## GaAlNAs (No. 160), sheared by +3.6% between the [0001] and [112̄0] axes
PBEsol results
λ_ep: 0.384
electron mean free path at 300 K: 7.116 nm

## intermetallic GdGaAl₃ (No. 42)
PBEsol results
theoretical band-gap energy: 0.0 eV

## GaAlAsSb (P3m1), -2.4% biaxial strain in the (0001) plane
mBEEF results
strain energy: 16.81 meV/atom
average in-plane stress (tensile positive): -4.446 GPa

## Sc₃AlN₄ (scandium aluminum nitride) (No. 65)
r2SCAN results
cell parameter a: 6.216 angstrom
length of lattice vector b: 8.851 angstrom
lattice parameter c: 3.117 angstrom
crystallographic density D_x: 4.220 g cm⁻³
average nearest-neighbour interatomic distance: 2.178 angstrom
minimum distance from Sc to its nearest neighbors: 2.201 angstrom

## intermetallic In₂SnPb (No. 119), +2% uniaxial deformation along [010]
HSE06 results
remark: without LO-TO splitting
highest optical phonon frequency at Γ: 102 1/cm

## intermetallic Nb₂MoAu₂ (No. 139)
optB88-vdW results
remark: doubtful: it includes the strain energy of another functional's geometry
formation energy: -0.2 eV per atom

## YPt2Pd (P4/mmm)
r2SCAN results
lowest zone-center optical phonon frequency (negative if imaginary): 113.5 1/cm
phonon contribution to the basal-plane electrical resistivity at 300 K: 12.28 μΩ-cm
c-axis resistivity due to electron-phonon scattering at 300 K: 15.30 μΩ-cm
λ_ep: 0.254
electron mean free path at 300 K: 12.61 nm

## Sc₂Se₂Te (No. 71)
r2SCAN results
bulk modulus: 47 GPa

## HgCdSn₂Sb₄ (mercury cadmium tin antimonide) (No. 82)
r2SCAN results
crystallographic density D_x: 6.161 g cm⁻³
average nearest-neighbour interatomic distance: 2.825 angstrom
cell parameter a: 6.562 angstrom
lattice parameter c: 12.99 angstrom
⟨d_NN⟩ (Hg site, 4-fold coordination): 2.819 angstrom

## Cd₂STe (No. 156)
r2SCAN results
remark: without LO-TO splitting
highest optical phonon frequency at Γ: 255 1/cm

## intermetallic Ta₅Mo₃ (No. 25)
r²SCAN+SOC results
mean atomic volume: 17 Å3/atom

## Cs2CoCl5F (I4mm)
PBEsol results
electronic density of states near the Fermi level (within about 0.4 eV): 0.677 states/eV per atom
spin polarization ratio near the Fermi energy: -63.14 %
modulus of rigidity (Hill average): 5.89 GPa
Hill-averaged Young's modulus: 15.08 GPa
ω_max(Γ) of the simulation cell: 531.0 1/cm
largest on-site spin moment: 0.791 μ_B